Calculated properties

Within rev-vdW-DF2, an ordered monolayer of the alcohol C18H38O (R-OH → RO* + ½ H2, R = octadecyl) on adsorbate-free Ru(0001) surface (5.29 molecules per square nanometre, with 1 in the computational cell) (remark: not checked against measurements) is found to have an energy of reaction per attached molecule starting from the unfunctionalised substrate and the gas (negative if downhill) of -2.14 eV, a reaction energy per unit area relative to the uncoated surface and gas-phase molecules (negative = favorable) of -11.3 eV/nm² and a surface work function prior to functionalisation of 5.35 eV.

H at a vacancy trap on the Ta sublattice of CTa in Fm-3m, No. 225 was studied in PBEsol on rescaled r²SCAN geometries (remark: not checked against measurements), where its common logarithm of the vacancy content per matrix atom that puts half of the H in H–vacancy complexes at 100 °C equals -26.3, its common logarithm of the vacancy content per matrix atom that puts half of the H in H–vacancy complexes at 400 °C equals -14.9 and its common logarithm of the vacancy content per matrix atom that puts half of the H in H–vacancy complexes at 800 °C equals -9.6.

Within DFT (r2SCAN), vacancy-compensated Ca-doped Pca2₁ Hf0.5Zr0.5O2, Ca on 9.38% of cation sites and vacancies on 4.69% of O sites (zero stress, single Zr15Hf14Ca3O61 SQS, single domain, axis 1 ∥ long axis, axis 3 ∥ P (fluorite reference)) (remark: not checked against measurements; the polar phase is strongly distorted; a more distorted form of the stress-free polar phase is lower) is found to have a film piezoelectric modulus d33,f under substrate clamping, along c of -2.08 pm/V.

Within r²SCAN+rVV10 on rescaled rev-vdW-DF2 geometries, Cl in place of one N atom 2.1 Å below the TiN(100) surface (remark: the same calculation in rev-vdW-DF2 missed its lab check on pure metals) is found to have a substitution energy (Cl taken from gaseous HCl minus ½ H2, N returned to gaseous NH3 minus 3/2 H2) of 5.24 eV and a segregation energy relative to the equivalent site 4.3 Å below the surface (negative if this site is favored) of 0.56 eV.

Within PBE0-D3(BJ)//ωB97X-D3(BJ), the gas-phase ion-pair formation e⁻ + Hnacnac → CH3NC(CH3)CHC(CH3)NH⁺ (rearranged) + CH3⁻ + e⁻ (parent molecule: N,N'-dimethyl-2,4-pentanediimine (enamine)) (remark: not checked against measurements) is found to have a thermodynamic energy threshold E_thr at 0 K of 7.78 eV.

Within ωB97M(2)//PBE0-D3(BJ), the gas-phase reaction Ta(NtBu)I3 → Ta(NtBu)I2 + I is found to have a bond dissociation energy at 298 K (as an enthalpy) of 343.2 kJ/mol.

Within HISS, substitutional F on the O site in amorphous Ga-Zn-O (Ga:Zn = 2:1) (site: O, original coordination: 3 Ga (1.89, 1.93, 1.96 Å), Fermi level: CBM, reference states: ½F2 and ½O2) (remark: a learned potential made the glass; not checked against measurements; one site in one model) is found to have an E_f (q = +1) of -0.08 eV.

Within HISS, one added water molecule (whole or as two hydroxyls) in amorphous In-Ga-Zn oxide (In:Ga:Zn = 3:1:2) (at a site beside a void where it rests at charge 0 as two hydroxyls, with O bonded to In at 2.19 Å, In at 2.21 Å, In at 2.27 Å, and O bonded to Zn at 2.03 Å, In at 2.10 Å, Fermi level at the conduction band minimum, against water vapour) (remark: a learned potential made the glass; not checked against measurements, and a related check on crystals missed; without dispersion; one site in one model; includes a lasting rearrangement of the glass) is found to have an E_f (q = 0) of -1.55 eV.

the bcc Mo(110) / 4 atomic planes of hcp Ti(0001) / hcp Ru(0001) junction (listed from the bottom up, matched at 11:10:12 surface cells, strained by up to 3.6%, each crystal's close-packed rows turned from the last one's by 0° then 28°) was studied in LAK + Landauer transport (remark: the same calculation in r2SCAN missed its lab check on sharp joins of pure metals; an idealized interface), where its area-normalized resistance equals 2.86 fΩ m², its ⟨R⟩ for electrons impinging from the bottom Mo lead equals 75.4 %, its average reflection probability R for electrons incident from the upper Ru side equals 83.5 % and its Landauer–Büttiker conductance per unit area equals 0.2778 ×10¹⁵ S/m².

Within harmonic transition-state theory on r²SCAN+rVV10//rev-vdW-DF2, the reaction CH3CH2OH* + Cl* → CH3CH2O* + HCl* on Mo(110) (remark: the same calculation in rev-vdW-DF2 missed its lab check on barriers) is found to have a lg(kf/s⁻¹) at 200 °C, site-normalised, unit coverages of 0.1, a lg(kf/s⁻¹) at 300 °C, site-normalised, unit coverages of 2.4, a lg(kf/s⁻¹) at 400 °C, site-normalised, unit coverages of 4.1 and a base-10 logarithm of the per-site reverse rate constant in s⁻¹ at 300 °C and unit coverages of 8.6.

Within r²SCAN+rVV10, the reaction Ga(CH3)2* + F* + CH4(g) → Ga(CH3)3* + HF(g) at the added Ga atom (originally bonded to 6 F) on GaF3(01-12) with one added GaF3 unit (2.01 nm² cell) (remark: not checked against measurements; a state may be metastable) is found to have an energy change on ligand uptake of 2.03 eV.

Within LAK on r²SCAN geometries, an H atom (of a hydroxyl; nearest O at 1.005 and 1.58 Å; its O has In at 2.12 Å (which has 6 O), Zn at 2.15 Å (5 O), In at 2.34 Å (6 O)) at interstitial H (charge +1; as a hydroxyl; nearest metals In at 2.5 Å, In at 2.7 Å, In at 2.8 Å, Zn at 2.8 Å and In at 2.9 Å) in amorphous In-Ga-Zn oxide (In:Ga:Zn = 2:1:2) (remark: such values missed their lab check, which had only other elements; a learned potential made the glass; includes a lasting rearrangement of the glass) is found to have a ²H QCC (C_Q) of 0.175 MHz and an asymmetry ηQ of the quadrupole coupling tensor of 0.04.

Within r²SCAN with half a core hole, an O atom (neighbours Ga at 1.92 Å (which has 5 O), In at 2.02 Å (5 O), In at 2.03 Å (6 O); 3.75 Å from the defect) at an O vacancy (charge 0; the missing O was bonded to 2 In, 1 Ga and 1 Zn; nearest metals Zn at 1.4 Å, In at 2.3 Å, In at 2.4 Å, Ga at 2.4 Å and Zn at 3.5 Å) in non-crystalline In–Ga–Zn oxide with [In]:[Ga]:[Zn] = 2:1:1 (remark: such values missed their lab check; a learned potential made the glass; it may ionize in a larger cell) is found to have an O K-edge absorption onset shift relative to the same atom without the defect of -0.41 eV and a centre-of-gravity shift of the O K-edge absorption spectrum with respect to the same atom in the defect-free cell of 0.42 eV.

Within transition-state theory on HSE06-D3(BJ)//r²SCAN+rVV10, (diethylamino)trimethylsilane adsorbed on a-HfO2 with an OH site density of 6.7 sites/nm² (cell footprint 1.19 nm², gas pressure set to 10 Pa) (remark: not checked against measurements; one patch of a glass that a learned potential made) is found to have a log10 of the equilibrium fractional coverage by the intact molecule at 250 °C, ignoring reactions of -4.0.

The reaction O-[C4H12NSi]* + Ru(EtCp)2 → O-Ru(EtCp)* + [C4H12NSi]EtCp (Ru(EtCp)2 = bis(ethylcyclopentadienyl)ruthenium) at a full inhibitor layer of bis(dimethylamino)dimethylsilane (bound by SiMe2(NMe2)2 + H* → SiC4H12N* + C2H7N; 1.8 per nm²), less one molecule per cell, on a-Al2O3 with an OH site density of 7.2 sites/nm² (1.11 nm² supercell) was studied in rev-vdW-DF2//r²SCAN+rVV10 (remark: not checked against measurements; one patch of a glass that a learned potential made; the slab has a lower form), where its ΔE_rxn (separated reactants → adsorbed products) equals 3.04 eV and its energy of the separated products relative to the separated reactants equals 3.65 eV.

Within scalar-relativistic LDA, the lithium–sulfur neutral-atom pair in isolation (energy: CM frame, scattering: classical, potential: repulsive part, state: lowest found) (remark: not checked against measurements) is found to have a σm at 100 eV of 1.37 Å², a σm at 300 eV of 0.667 Å², a σm at 1000 eV of 0.246 Å² and a σm at 3000 eV of 0.0760 Å².